DFT results

Y6RuO12 in R-3
functional: hybrid DFT (HSE06)
calculated minimum direct band gap: 1.08 eV

InO(OH) in No. 31, (010) face
functional: HSE06, as a correction to r2SCAN+rVV10
remark: about 1.2 eV more on a face of like energy
HSE06 ionization potential: 6.24 eV
electron affinity χ of the lowest-energy surface calculated with HSE06: 2.53 eV

HfNiP in Pnma
functional: DFT (r2SCAN)
formation energy per atom: -1.11 eV per atom

Na3Ti14N18(102) surface in No. 12
functional: DFT (r2SCAN)
E_surf: 0.96 J/m2

Ag4HgGe2S7 in Cc
functional: hybrid DFT (HSE06)
calculated minimum direct band gap: 1.68 eV

SrY3Si8CN13 in No. 143
functional: DFT (r2SCAN)
total magnetic moment per atom: 0.00 μB per atom

Zr3AlGe2Si3 in Cmcm, (011) surface
functional: DFT (r2SCAN)
E_surf: 1.58 J/m2

KAl7Si2F30 in No. 148
functional: DFT (r2SCAN)
remark: with most of the surface rearranged
particle elongation (Gibbs–Wulff construction): 1
Wulff shape flatness: 1.36
average surface energy γ_avg of the Wulff particle: 0.64 J/m2

BaIr2P2 in No. 139
functional: r2SCAN+rVV10
formation energy per atom: -0.97 eV per atom

Cs23AlTh12Se36 in Cm
functional: HSEsol
volume: 37.0 Å3/atom

orthorhombic BaF2(102) surface in No. 62
functional: DFT (r2SCAN)
IP: 7.32 eV

Y6Cu23 in No. 225
functional: DFT (r2SCAN)
volume: 15.1 Å3/atom